Simulation summary

According to r²SCAN, Br4 Cs2 F2 K1 Mo1 in I4/mmm, #139 (remark: doubtful: the cell and its end members may not have kept one structure) has a Cs2KMoBr6–Cs2KMoF6 mixing energy (Fm-3m endmembers as reference) of 23.73 meV atom⁻¹.